Computed values

- cubic Zr3Zn [Pm-3m]: the RPA on formation and cohesion (on r²SCAN's orbitals) (remark: from hcp Zr) formation energy by the RPA -0.10 eV per atom
- BaTaO3 [P63/mmc]: the RPA on formation and cohesion (on r²SCAN's orbitals) formation energy by the RPA -3.03 eV per atom, cohesive energy by the RPA 6.48 eV per atom
- orthorhombic TaCoNi2 [Amm2]: the RPA on formation and cohesion (on r²SCAN's orbitals) (remark: from ferromagnetic hcp Co) formation energy by the RPA -0.25 eV per atom
- cubic ZrTiW4 [F-43m]: the RPA on formation and cohesion (on r²SCAN's orbitals) (remark: from hcp Zr and hcp Ti) formation energy by the RPA 0.00 eV per atom